Within r2SCAN, the (110) surface of FeRhAl2 (P4/nmm) is found to have a work function of 4.79 eV.
Within r2SCAN+rVV10, AuTh5SiAs3 (Imm2) is found to have a shear modulus of 46 GPa and a Young's modulus of 120 GPa.
Within r2SCAN, Cu2ScO4 (I41/a) is found to have a formation energy of -1.82 eV per atom.
Within r2SCAN, In2NbO5 (Pnma) is found to have a volume of 12.8 Å³ per atom.
Mn4As3 (C2/m) was studied in r2SCAN, where its bulk modulus equals 66 GPa.
Sn3O2 (P2) was studied in r2SCAN+rVV10, where its calculated band gap equals 0.00 eV.
Ta3N3SeS2 (P-31m) was studied in B3LYP, where its formation energy equals -1.13 eV per atom.
Within HSE06, FeK4Te3 (P2_1/m) is found to have a calculated least direct gap of 2.86 eV and a density of 2.97 g/cm³.
Within r2SCAN, Al3MgO (P4/nmm) is found to have a density of 2.88 g/cm³, an energy above competing phases of 104 meV/atom, a cohesive energy of 4.15 eV/atom and a states at Fermi level of 0.24 per eV per atom.
Within HSE06, MnLa2SrO6 (Cmcm) is found to have a calculated band gap of 2.78 eV.
Nb4HfN3 (I4/mmm) was studied in PBEsol, where its density equals 9.72 g/cm³, its energy above competing phases equals 132 meV/atom and its states at Fermi level equals 0.43 per eV per atom.
Within PBEsol+DMFT at 600 K with a fixed double counting, paramagnetic, VTi2LiN4 (I-4m2) (double counting: fixed, bands: pbesol, kelvin: 600) is found to have a paramagnet's gap by DMFT of 0.0 eV, a mass enhancement by DMFT of 1.37, an electronic heat capacity coefficient γ by DMFT, per formula unit of 9.6 mJ/(mol K²), a paramagnet's largest lasting local moment along one axis by DMFT of 0.41 μB and a largest instantaneous local moment along one axis by DMFT of 1.74 μB.